PBE0-D3(BJ)//ωB97X-D3(BJ) run on the gas-phase ion-pair formation e⁻ + AlClBr → AlCl⁺ + Br⁻ + e⁻ (remark: not checked against measurements) finished: thermochemical threshold energy at 0 K = 8.34 eV
transition-state theory on r2SCAN+rVV10 run on amorphous Ta2O5 with 4.7×10¹⁴ OH/cm², HfCl4 adsorbed on a full inhibitor layer of (dimethylamino)trimethylsilane (bound by SiMe3(NMe2) + H* → SiC3H9* + C2H7N; 3.9 per nm²), less one molecule per cell,, A = 1.27 nm² per cell (remark: not checked against measurements; one patch of a glass that a learned potential made; the slab has a lower form; with estimated vibrations) finished: Arrhenius activation energy of molecular desorption (250 °C) = 0.84 eV, log10 of the prefactor of molecular desorption in s⁻¹ (250 °C) = 17.5, log10 of the rate constant of molecular desorption in s⁻¹ (150 °C) = 7.5, log10 of the rate constant of molecular desorption in s⁻¹ (250 °C) = 9.4, log10 of the rate constant of molecular desorption in s⁻¹ (350 °C) = 10.7
r2SCAN meta-GGA run on non-crystalline In-Ga oxide of metal composition In:Ga = 1:1, In atom (bonded to 6 O; 2.84 Å from the defect) at an O vacancy holding two H (charge 0; as two H on metals; the missing O was bonded to 1 In and 2 Ga; nearest metals Ga at 1.8 Å, In at 2.1 Å, Ga at 2.9 Å, Ga at 3.0 Å and Ga at 3.3 Å) (remark: such values missed their lab check, which had only other elements; a learned potential made the glass; includes a lasting rearrangement of the glass) finished: quadrupole coupling C_Q of ¹¹⁵In = 311 MHz, field-gradient asymmetry η = 0.26
r2SCAN with HSE06 band edges run on ZnInGaO4 in R3m, rhombohedral, tungsten atom occupying an indium lattice site, growth conditions chosen to minimise the dopant's formation energy, chemical potentials of -0.36 eV (W) and -0.02 eV (In) referenced to the elements (remark: not checked against measurements) finished: formation energy with Fermi level at valence band top (charge +3) = -6.21 eV, formation energy with Fermi level at valence band top (charge +2) = -4.25 eV, formation energy with Fermi level at valence band top (charge +1) = -1.63 eV, formation energy with Fermi level in mid gap = -1.66 eV
r2SCAN meta-GGA run on amorphous In-Ga-Zn oxide (In:Ga:Zn = 3:1:2), O atom (bonded to 2 In and 1 Zn; 3.82 Å from the defect) at interstitial H (charge -1; as a hydroxyl; nearest metals Zn at 2.3 Å, Zn at 2.5 Å, In at 2.8 Å, In at 2.8 Å and Zn at 2.9 Å) (remark: such values missed their lab check; a learned potential made the glass; it may ionize in a larger cell; metals trap two of the electrons, and in HSE06 such forms are almost never as stable as charge +1) finished: quadrupole coupling C_Q of ¹⁷O = 5.17 MHz, field-gradient asymmetry η = 0.42
r2SCAN+rVV10 run on dehydrated a-SiO2 with 1.4 free OH groups per nm² and strained, exposed Si atoms, band of the rock of CH3 bonded to Si (mixed with the antisymmetric Si-C stretch of CH3 bonded to Si; the 3rd highest in wavenumber of 3 such; 3 modes per cell) at the reacting site after the step O-H* + SiMe3(NMe2) → O-SiMe3* + HNMe2, in-plane cell area of 1.5 nm² (remark: such values missed their lab check in r2SCAN+rVV10; one small patch, and a learned potential made the glass; the product may have lower forms) finished: harmonic wavenumber of the band's lowest mode = 685 cm-1, harmonic wavenumber of the band's highest mode = 703 cm-1
r2SCAN-D4//ωB97X-D3(BJ) run on entrance-channel complex of the gas-phase WOCl4 + H2O2 → WO(OOH)Cl3 + HCl protolysis, multiplicity: singlet (remark: not checked against measurements) finished: enthalpy at 298 K relative to the separated reactants = -57.8 kJ/mol
RPBE//rev-vdW-DF2 run on SiF adlayer on the Si-terminated PtSi(011) surface (axes b < a < c), in-plane cell area 1.58 nm² (remark: not checked against measurements; lies above a mixture of thinner and denser layers in rev-vdW-DF2) finished: mean formation energy per adsorbate (5.1 per nm², against HF(g), SiH4(g) and H2(g)) = -1.05 eV
r2SCAN meta-GGA run on Al3Sc in Pm-3m, cubic, substrate-free layer, 1.18 nm thick, parallel to the (111) plane, thickness of 5 atomic planes finished: density of states at the Fermi level = 0.329 states/(eV atom)
HSE06 + Boltzmann transport with a constant relaxation time run on SrAu2Ge2 in I4/mmm, r2SCAN structure (remark: the same calculation in r2SCAN missed its lab check on Hall coefficients for a constant mean free path) finished: ordinary weak-field Hall coefficient at 295 K (negative if electron-like) (field along a) = 1.86 ×10⁻¹⁰ m³/C, ordinary weak-field Hall coefficient at 295 K (negative if electron-like) (field along c) = -0.668 ×10⁻¹⁰ m³/C, ordinary weak-field Hall coefficient at 295 K (negative if electron-like) (averaged over directions) = 1.02 ×10⁻¹⁰ m³/C
LC-ωPBE-D3(BJ)/SMD//B3LYP-D4 run on oxidation of the Si–Si bond in the silicon cluster model SiH2(OH)–SiH(SiH3)2 by aqueous peracetic acid, reactants plus 3 explicit H2O, etchant conc. 1 M, multistep oxidative route (remark: this method missed its lab check) finished: Gibbs energy of the reactant complex relative to the separated reactants (25 °C) = 22.2 kJ/mol, Gibbs energy of the first intermediate relative to the separated reactants (adduct, 25 °C) = 76.5 kJ/mol, Gibbs energy of the second intermediate relative to the separated reactants (adduct, 25 °C) = 32.4 kJ/mol, Gibbs energy of the third transition state relative to the separated reactants (Si-O forms, Si-Si breaks, O-O breaks and 2 H transfers, 25 °C) = 99.8 kJ/mol, Gibbs energy of the product complex relative to the separated reactants (25 °C) = -487.8 kJ/mol
r2SCAN meta-GGA run on bixbyite In2O3 in Ia-3, cubic, chromium atom occupying an indium lattice site, In site surrounded by 6 O atoms averaging 2.18 Å away, m_tot(q = +1) = 2 μB, m_tot(q = 0) = 3 μB, q = +1 not in its ground-state configuration (remark: the host also self-traps holes; from an extrapolated curve; such barriers missed their lab check, and real ones can be far lower) finished: classical capture barrier from the configuration-coordinate curves (hole capture at charge 0) = 0.00 eV, Marcus capture barrier (hole capture at charge 0) = 0.00 eV
ωB97X-D3(BJ) run on the gas-phase protolysis Nb(CH3)3Cl2 + HCl → Nb(CH3)2Cl3 + CH4 finished: activation entropy at 298 K and 1 bar (from separated reactants, singlet path) = -150.8 J/(mol K), zero-point contribution to the activation enthalpy (from separated reactants, singlet path) = 3.7 kJ/mol
HSE06 (partly with r2SCAN force constants) + T-matrix and Boltzmann transport run on 4H-SiC in P63mc, Pb on Si's site, 4H polytype, hexagonal (h) Si site, neutral, 1e20 defects/cm³ (remark: the same calculation in r2SCAN missed its lab check; from a small supercell, whose images affect the defect strongly) finished: mean phonon-defect scattering rate from the force-constant change alone (2 THz) = 0.031 ns⁻¹, mean phonon-defect scattering rate from the force-constant change alone (3 THz) = 0.20 ns⁻¹, mean phonon-defect scattering rate from the force-constant change alone (4 THz) = 0.84 ns⁻¹, mean phonon-defect scattering rate from the force-constant change alone (6 THz) = 11 ns⁻¹, mean phonon-defect scattering rate from the force-constant change alone (8 THz) = 89 ns⁻¹, mean phonon-defect scattering rate from the force-constant change alone (12 THz) = 34 ns⁻¹
r2SCAN+rVV10 run on chlorine-covered 2×1 silicon (001) surface, band of the Si-Cl stretch of Cl bonded to Si (mixed with the Si-Si stretch of Si bonded to three Cl and Si; one mode per cell) at the reacting site after the step SiCl2(g) + Cl* → SiCl3* (at a surface Si atom), in-plane cell area of 2.4 nm² (remark: the product may have lower forms) finished: mean length of the stretching bonds = 2.045 Å, Cartesian force constant between the bond's two atoms (along the bond) = 14.4 eV/Å², share of the named motion in the band = 50 %
HISS run on β-Ga2O3, chromium atom occupying a gallium lattice site, gallium site having 6 oxygen neighbours, mean distance 2.00 Å, excess of spin-up over spin-down worth 2 μB at charge +1 and 3 μB at charge 0 (remark: such values missed their lab check) finished: relaxation energy (charge +1, from the geometry of charge 0) = 1.02 eV, Huang Rhys factor (charge +1, from the geometry of charge 0) = 17, effective phonon energy (charge +1, along the +1/0 configuration coordinate) = 54 meV, relaxation energy (charge 0, from the geometry of charge +1) = 1.12 eV, Huang Rhys factor (charge 0, from the geometry of charge +1) = 19, effective phonon energy (charge 0, along the +1/0 configuration coordinate) = 53 meV
r2SCAN + Boltzmann transport with a constant mean free path run on Y2B3C2 in Cmmm, orthorhombic, relaxed using the r2SCAN functional, a the shortest axis and b the longest (remark: not checked against measurements) finished: transverse orbital magnetoresistance Δρ/ρ (averaged over three axes, with field times mean free path at 100 T nm) = 0.92 %, transverse orbital magnetoresistance Δρ/ρ (averaged over three axes, with field times mean free path at 1000 T nm) = 32 %, longitudinal orbital magnetoresistance Δρ/ρ (averaged over three axes, with field times mean free path at 100 T nm) = 0.49 %, longitudinal orbital magnetoresistance Δρ/ρ (averaged over three axes, with field times mean free path at 1000 T nm) = 11 %
r2SCAN+rVV10 run on Cu2O(100) with 5.6 bridging OH/nm² (model of native copper oxide), HfCl4 adsorbed on a full inhibitor layer of bis(dimethylamino)dimethylsilane (bound by SiMe2(NMe2)2 + H* → SiC4H12N* + C2H7N; 1.4 per nm²), A = 1.43 nm² per cell (remark: not checked against measurements) finished: molecular adsorption energy (negative if bound) = -1.78 eV
r2SCAN ΔSCF run on amorphous InGaZnO_x (In/Ga/Zn molar ratio 1/2/1), Ga atom (neighbours O at 1.85, 1.92, 1.93 and 2.03 Å; H at 1.67 Å; nearest metal Zn at 2.84 Å; 1.67 Å from the defect) at interstitial H (charge -1; as H on metal; nearest metals Ga at 1.7 Å, Zn at 1.7 Å, Ga at 2.5 Å, Zn at 2.7 Å and Ga at 3.0 Å) (remark: not checked against measurements; a learned potential made the glass; usually not the lowest form at this charge; includes a lasting rearrangement of the glass; without the cell's charged background, about 0.2 eV higher per unit of positive charge) finished: core-level Ga 2p binding-energy shift (relative to its element's mean in the defect-free film) = 0.14 eV
HSE06-D3(BJ)//r2SCAN+rVV10 run on pristine rutile TiO2(110), reaction Ti* + SiF4(g) → [1 Si in Ti's place]* + TiF4(g) at a top Ti atom (originally bonded to 5 O), surface area of 1.15 nm² per cell (remark: not checked against measurements; sensitive to the slab's thickness) finished: reaction energy of the conversion = 1.29 eV
HSE06 (partly with r2SCAN force constants) + T-matrix and Boltzmann transport run on MgO in Fm-3m, interstitial H, charge -1, no free-carrier scattering, 1e20 defects/cm³ (remark: the same calculation in r2SCAN missed its lab check on dopants that give free carriers; the defect's scattering is probably a little low) finished: lattice thermal conductivity at 200 K = 59.0 W/(m K), lattice thermal conductivity at 400 K = 31.8 W/(m K), lattice thermal conductivity at 600 K = 21.1 W/(m K)
HSE06 hybrid DFT run on an O vacancy with added 2 H near the interface of amorphous HfO2 on amorphous In3GaZn2O8, 0.5 Å into the amorphous In3GaZn2O8 from interface 1 (remark: one site in one model; not checked against measurements) finished: binding energy (positive if bound) relative to 2 free H atoms (Fermi level at the CBM of amorphous In3GaZn2O8) = 4.71 eV
HSE06 hybrid DFT run on H interstitial near SiO2 on polar-face 4H-SiC, 1.2 Å into the amorphous SiO2 from interface 1, the Si face, (0001), of 4H-SiC against SiO2, bonded to 1 C at charge +2, bonded to 1 Si at charge -1 (remark: one site in one model; this method missed its lab check) finished: vertical level above valence band of 4H-SiC (charge +1 to 0) = 2.45 eV, relaxation energy after the vertical transition (charge +1 to 0) = 0.80 eV, vertical level above valence band of 4H-SiC (charge 0 to +1) = 0.74 eV, relaxation energy after the vertical transition (charge 0 to +1) = 0.92 eV, mass-weighted displacement ΔQ between the charge states (+1/0) = 1.9 amu^½ Å
ωB97M-V without VV10//ωB97X-D3(BJ) run on gaseous Sn(GeH3)Cl3, name: trichloro(germyl)tin (remark: not checked against measurements) finished: mean static electronic polarizability = 17.3 Å³